Computed values

| compound | case | theory | remark | result |
|---|---|---|---|---|
| AlH(CH₃)₂* dissociation into AlH(CH₃)* and CH₃* on the Al/Ir-terminated IrAl(110) surface | - | r2SCAN+rVV10//rev-vdW-DF2 | this method puts whole depositions too far uphill; a bond is so stretched that an adsorbate may be little more than its pieces | reaction energy E_rxn, non-interacting separate adsorbates -0.43 eV |
| otherwise bare InP(001)-(2×4) with surface heterodimers | reaction H* + H* → H2(g) (recombinative desorption) at the two atoms of one dimer (In-H and P-H), 2.77 nm² supercell | HSE06-D3(BJ)//r2SCAN+rVV10 | not checked against measurements | net reaction energy to the desorbed, separated products 0.41 eV; reaction energy, final state = products on the surface before desorption 0.34 eV; E_des (product) 0.07 eV |
| the reaction CH3CO* → CH3C* + O* on Ru(0001) | - | optB88-vdW//rev-vdW-DF2 | not checked against measurements | reaction energy E_rxn, non-interacting separate adsorbates -1.17 eV |
| amorphous InGaZnO4 with 6.9 OH per nm² | reaction HfCl4 → HfCl3* + Cl* at a full inhibitor layer of aniline (bound by aniline + OH* → C6H6N* + H2O; 4.3 per nm²), less one molecule per cell,, 1.16 nm² cell | HSE06-D3(BJ)//r2SCAN+rVV10 | not checked against measurements; one patch of a glass that a learned potential made; the slab has a lower form | adsorbed-product state energy with respect to the isolated reactants -1.31 eV |
| Cl-covered Ti(0001) (0.8 Cl atoms per nm² on the terrace) | etch step *TiCl2 + *Cl → TiCl3(g) (the Ti is an adatom, and takes Cl from the terrace), 1.19 nm² supercell | rev-vdW-DF2//r2SCAN+rVV10 | not checked against measurements; its electronic state is in doubt; other bonds change too; r2SCAN+rVV10's magnetism here may be an artefact | ΔEr for forming the adsorbed products, before they desorb 0.21 eV |
| reaction Al(N(CH3)2)(EtCp)* → Al(EtCp)* + N(CH3)2* on Al-terminated RuAl(100) | - | r2SCAN+rVV10//rev-vdW-DF2 | this method puts whole depositions too far uphill | reaction energy E_rxn, non-interacting separate adsorbates 0.99 eV |
| CH₃CH₂CH₃* → CH₃CH₂CH₂* + H* on Si-terminated TiSi(210) (b < c < a) | - | rev-vdW-DF2 | not checked against measurements | reaction energy E_rxn, non-interacting separate adsorbates 0.41 eV |
| decomposition of Ti(CH₃)₂* into Ti(CH₃)* + CH₃* on the Si-terminated (021) facet of TiSi₂ in the C49 structure (cell axes a < c < b) | - | RPBE//rev-vdW-DF2 | this method puts whole depositions too far uphill; a bond is so stretched that an adsorbate may be little more than its pieces | reaction energy E_rxn, non-interacting separate adsorbates -0.60 eV |
| the reaction Ta(NH)F5* → Ta(NH)F4* + F* on N-terminated ε-TaN(10-11) | - | optB88-vdW//rev-vdW-DF2 | this method puts whole depositions too far uphill | reaction energy E_rxn, non-interacting separate adsorbates -1.20 eV |
| clean Cu(111) | reaction BuCCH → C6H9* + H* (by C-H scission; BuCCH = 1-hexyne), surface cell area 0.88 nm² | RPBE//r2SCAN+rVV10 | not checked against measurements | adsorbed-product state energy with respect to the isolated reactants 0.27 eV |
| bare W(110) | reaction [C4H11OSi]* + Hf(NMe2)4 → NMe2* + [C4H11OSi]Hf(NMe2)3* (Hf(NMe2)4 = tetrakis(dimethylamido)hafnium) at a full inhibitor layer of methoxytrimethylsilane (bound by SiMe3(OMe) → SiC4H11O* + ½ H2; 2.7 per nm²), 1.48 nm² cell | r2SCAN+rVV10 | not checked against measurements | adsorbed-product state energy with respect to the isolated reactants 0.62 eV |
| amorphous SiO2 with 4.1 OH per nm² | reaction Ru(tmm)(CO)3 → Ru(tmm)(CO)2* + CO (Ru(tmm)(CO)3 = tricarbonyl(trimethylenemethane)ruthenium) at a full inhibitor layer of 2,2,6,6-tetramethyl-3,5-heptanedione (enol) (bound by Hthd + OH* → C11H19O2* + H2O; 1.4 per nm²), 1.45 nm² cell | ωB97M-V//r2SCAN+rVV10 | not checked against measurements; one patch of a glass that a learned potential made; the reference layer relaxed to a lower form; the slab has a lower form | adsorbed-product state energy with respect to the isolated reactants 0.73 eV |
| elementary step CH₃CH₂CH₂C* + * → CH₃CH₂CHC* + H* on Al₃Ti(110) with Al termination | - | r2SCAN+rVV10//rev-vdW-DF2 | not checked against measurements | reaction energy E_rxn, non-interacting separate adsorbates 0.26 eV |
| SiH₃F(ads) → SiH₂F(ads) + H(ads) on hexagonal MoSi₂(101̄1) (Si termination) | - | RPBE//rev-vdW-DF2 | not checked against measurements; the surface itself rearranges; a pose with a barely broken bond is lower | reaction energy E_rxn, non-interacting separate adsorbates -0.50 eV |
| the reaction CH3I* → CH3* + I* on Ir(111) | - | RPBE//rev-vdW-DF2 | not checked against measurements | reaction energy E_rxn, non-interacting separate adsorbates -1.12 eV |
| Si0.5Ge0.5(100)-(2×1), with one Cl on each dimer atom | reaction Cl* + Si2H6 → H* + SiH2(SiH3)Cl, 1.22 nm² cell | ωB97M-V//r2SCAN+rVV10 | not checked against measurements; one random arrangement of the alloy | adsorbed-product state energy with respect to the isolated reactants -0.36 eV; ΔEr for non-interacting reactants going to non-interacting products -0.02 eV; byproduct desorption energy, E_des 0.34 eV |
| Al(CH₂CHCH₂)(C₂H₅)* dissociation into Al(CH₂CHCH₂)* and C₂H₅* on the Al/Ni-terminated NiAl(110) surface | - | rev-vdW-DF2 | this method puts whole depositions too far uphill | reaction energy E_rxn, non-interacting separate adsorbates 0.54 eV |
| H-precovered Si₀.₇₅Ge₀.₂₅(001)-(2×1), reaction site excepted | reaction Cl* + H* → HCl(g) (recombinative desorption) at the two atoms of one dimer (Si-Cl and Si-H), 2.41 nm² supercell | rev-vdW-DF2//r2SCAN+rVV10 | not checked against measurements; one random arrangement of the alloy | net reaction energy to the desorbed, separated products 2.77 eV; reaction energy, final state = products on the surface before desorption 2.50 eV; E_des (product) 0.26 eV |
| Nb(CH₃)₃Cl₂* + Si* → Nb(CH₃)₃Cl* + SiCl* on Si-terminated NbSi₂(101̄2) | - | RPBE//rev-vdW-DF2 | this method puts whole depositions too far uphill | reaction energy E_rxn, non-interacting separate adsorbates -0.93 eV |
| bond scission of adsorbed SiH₂Cl that gives SiH₂* and Cl* on nickel (111) | - | rev-vdW-DF2 | not checked against measurements | reaction energy E_rxn, non-interacting separate adsorbates -0.29 eV |
| the reaction Ti(CH3CH(CH2)CH3)F3* → TiF3* + CH3CH(CH2)CH3* on Al-terminated γ-TiAl(110) | - | rev-vdW-DF2 | this method puts whole depositions too far uphill | reaction energy E_rxn, non-interacting separate adsorbates 0.64 eV |
| AlH₂Br* → AlHBr* + H* on Al/Sc-terminated Al₃Sc(111) | - | r2SCAN+rVV10//rev-vdW-DF2 | this method puts whole depositions too far uphill | reaction energy E_rxn, non-interacting separate adsorbates -0.52 eV |
| the reaction Ta((CH3)3CN)(N(CH3)2)* → Ta(N(CH3)2)* + (CH3)3CN* on Si-terminated TaSi2(10-12) | - | RPBE//rev-vdW-DF2 | this method puts whole depositions too far uphill | reaction energy E_rxn, non-interacting separate adsorbates 0.34 eV |
| amorphous SiO2 with one OH group to six Si (modelled as Si36O75H6) | reaction Si-OH + H2 → Si-H + H2O of one molecule with one Si-OH bond, at one 1.62 Å bond picked for a low transition state, with the attacked Si bonded to 4 O, and the leaving O to 1 H and 1 Si at an angle of 114° to the bond | r2SCAN on r2SCAN+rVV10 geometries | the same calculation in r2SCAN+rVV10 missed its lab check on reaction energies; the glass is a bond-switching model | reaction energy ΔE (from the isolated molecule and bare glass, byproduct released as gas, negative if favorable) 1.14 eV |